TiSi2O6 in I4/mmm was studied in r²SCAN, where its net magnetic moment μ equals 0.00 μB per atom.
Within r²SCAN, Ir2Zn2In in I4/mmm is found to have a net magnetic moment μ of 0.00 μB per atom.
tetragonal La4Ni7Sn8 in P-42m was studied in r²SCAN, where its net magnetic moment μ equals 0.00 μB per atom.
Within r²SCAN, rhombohedral Ta3NbO6 in R-3 is found to have a net magnetic moment μ of 0.00 μB per atom.
FePtSb4 in P2/m was studied in r²SCAN, where its net magnetic moment μ equals 0.00 μB per atom.
kyanite (Al2SiO5) was studied in r²SCAN0, where its net magnetic moment μ equals 0.00 μB per atom.
Within r²SCAN+U+rVV10, monoclinic Rb2CrTiCl6 in C2 is found to have a net magnetic moment μ of 0.00 μB per atom.
Within r²SCAN, cubic NaCu3CrS4 in P-43m is found to have a net magnetic moment μ of 0.00 μB per atom.
monoclinic LuPaSe4 in P2/c was studied in r²SCAN+rVV10, where its net magnetic moment μ equals 0.00 μB per atom.
Lu4AgCu3O12 in Pm was studied in r²SCAN, where its net magnetic moment μ equals 0.00 μB per atom.
Within r²SCAN, Fe3PtB in Pm-3m is found to have a net magnetic moment μ of 1.71 μB per atom.
Within GGA-PBE, cubic CeRh6Sb in Fm-3m is found to have a net magnetic moment μ of 0.00 μB per atom.
Within r²SCAN+rVV10, Rb2SiF6 in Fm-3m is found to have a net magnetic moment μ of 0.00 μB per atom.
Within r²SCAN, tetragonal Mn2Al3Si2 in I4/mmm is found to have a net magnetic moment μ of 0.00 μB per atom.
rhombohedral LiMn2CrO6 in R3 was studied in GGA-PBE, where its net magnetic moment μ equals 0.00 μB per atom.
MnCo2B3 in Pnma was studied in r²SCAN, where its net magnetic moment μ equals 0.42 μB per atom.